First-principles data

PBEsol gives the band of the O-H stretch of hydrogen-bonded OH bonded to Si (one mode per cell) at the reacting site before the step O-MoCl4* + BEt3 → O-MoEtCl3* + BEt2Cl (earlier: MoCl5 binds at O-H and loses Cl as HCl) on hydroxylated (101) face of α-cristobalite SiO<sub>2</sub> with 4.9 OH nm⁻² present as single silanols (lateral cell size 1.6 nm²) a d<sub>avg</sub> of the bonds involved in the stretching mode of 0.985 Å.

r2SCAN+rVV10 gives the band of the O-H stretch of weakly hydrogen-bonded OH bonded to Al (one mode per cell) at the reacting site after the step O-H* + HfCl4 → O-HfCl3* + HCl on Al<sub>2</sub>O<sub>3</sub> (amorphous, surface OH: 7.2 nm⁻²) (lateral cell size 1.1 nm²) (remark: one small patch, and a learned potential made the glass; other bonds also changed, which the equation doesn't show; the product may have lower forms) a d<sub>avg</sub> of the bonds involved in the stretching mode of 0.959 Å, a k<sub>∥</sub> (Cartesian, interatomic, along the bond) of 51.0 eV/Å² and a H···O hydrogen-bond length of 2.32 Å.

r2SCAN+rVV10 predicts that the band of the Ru-C stretch of CH bonded to two C and Ru (mixed with the skeletal bend at CH bonded to two C and Ru; one mode per cell) at the reacting site after the step Si-H* + Ru(EtCp)(dmpd) → Si-Ru(EtCp)* + Hdmpd (dmpd = 2,4-dimethylpentadienyl) on (2×1)-reconstructed Si(100) surface with each dimer atom capped by a single H (lateral cell size 1.2 nm²) (remark: the product may have lower forms) has a d<sub>avg</sub> of the bonds involved in the stretching mode of 2.151 Å, a k<sub>∥</sub> (Cartesian, interatomic, along the bond) of 7.3 eV/Å² and a band composition (share of the assigned motion) of 38 %.

rev-vdW-DF2 gives the band of the Si-O stretch of O bonded to Ga and Si (mixed with the Ga-O stretch of O bonded to Ga and Si; one mode per cell) at the reacting site after the step O-H* + SiMe3(NMe2) → O-SiMe3* + HNMe2 on InGaZnO<sub>4</sub> (amorphous, surface OH: 6.9 nm⁻²) (lateral cell size 1.2 nm²) (remark: one small patch, and a learned potential made the glass; the product may have lower forms) a d<sub>avg</sub> of the bonds involved in the stretching mode of 1.652 Å.

r2SCAN+rVV10 predicts that the band of the symmetric N-H stretch of weakly hydrogen-bonded NH2 bonded to Si (one mode per cell) at the reacting site after the step N-H* + HfCl4 → N-HfCl3* + HCl on β-Si3N4(10-10) with 4.5 NH2 and 4.5 NH per nm² (1.3 nm² cell) (remark: the product may have lower forms) has a d<sub>avg</sub> of the bonds involved in the stretching mode of 1.018 Å, a k<sub>∥</sub> (Cartesian, interatomic, along the bond) of 39.5 eV/Å² and a H···N hydrogen-bond length of 2.21 Å.

r2SCAN+rVV10 predicts that the band of the O-H stretch of OH bonded to Hf (one mode per cell) at the reacting site before the step O-H* + O-Hf(OH)3* → (O)2Hf(OH)2* + H2O (earlier: HfCl4 binds at O-H and loses Cl as HCl, then H2O replaces the grafted group's Cl with OH, releasing HCl (three times)) on HfO<sub>2</sub>(-111) (monoclinic, hydroxylated, terminal OH 2.3/nm², bridging OH 2.3/nm²) (lateral cell size 1.3 nm²) has a d<sub>avg</sub> of the bonds involved in the stretching mode of 0.952 Å and a k<sub>∥</sub> (Cartesian, interatomic, along the bond) of 53.9 eV/Å².

rev-vdW-DF2 gives the band of the antisymmetric Mo-O stretch of O bonded to Mo (one mode per cell) at the reacting site after the step N-H* + MoO2Cl2 → N-MoO2Cl* + HCl on TiN(111), with a full layer of NH in the places of the next N (0.9 nm² cell) (remark: an idealized termination; the product may have lower forms) a d<sub>avg</sub> of the bonds involved in the stretching mode of 1.723 Å.

rev-vdW-DF2 gives the band of the C-H stretch of CH bonded to two C and Pt (2 modes per cell) at the reacting site after the step Pt(MeCp)Me3 → Pt(MeCp)Me2* + Me* on uncovered (111) face of iridium (lateral cell size 1.0 nm²) (remark: other bonds also changed, which the equation doesn't show; the product may have lower forms) a d<sub>avg</sub> of the bonds involved in the stretching mode of 1.092 Å.

r2SCAN+rVV10 gives the band of the antisymmetric Ru-O stretch of O bonded to C and three Ru (mixed with the skeletal bend at Ru bonded to O and 9 Ru; 2 modes per cell) at the reacting site before the step OMe* → O* + CH3* (earlier: OMe is adsorbed alone) on uncovered (0001) face of ruthenium (lateral cell size 1.0 nm²) a d<sub>avg</sub> of the bonds involved in the stretching mode of 2.148 Å, a k<sub>∥</sub> (Cartesian, interatomic, along the bond) of 5.2 eV/Å² and a band composition (share of the assigned motion) of 68 %.